Computed values

1. Ca-Rh-Zn compound Ca2Rh2Zn (C2/c): PBEsol θ_D^el 266.4 K
2. Ba2BiLi2Sb (P-6m2): PBEsol θ_D^el 218.6 K